Calculated properties

[HSE06+D3(BJ)//r2SCAN+rVV10] cluster of 6 Au atoms on a MoS2 monolayer, unreacted with the surface (remark: the same calculation in r2SCAN+rVV10 missed its lab check; the flat form isn't level): energy of the heaped or upright form less the flat-lying form = 0.22 eV
[r2SCAN+rVV10] cluster of 5 Ti atoms on a WSe2 monolayer, unreacted with the surface (remark: this method missed its lab check; rests on an intact structure that is metastable against reacting with the surface): energy of the heaped or upright form less the flat-lying form = -0.89 eV
[DFT (PBEsol)] GaN(10-10)-supported Ta_4 cluster (bare support), unreacted with the surface (remark: the same calculation in r2SCAN+rVV10 missed its lab check; rests on an intact structure that is metastable against reacting with the surface; the flat form isn't level): energy of the heaped or upright form less the flat-lying form = 1.71 eV
[RPBE] cluster of 6 Cu atoms on Ta(110), unreacted with the surface (remark: the same calculation in r2SCAN+rVV10 missed its lab check): energy of the heaped or upright form less the flat-lying form = 0.92 eV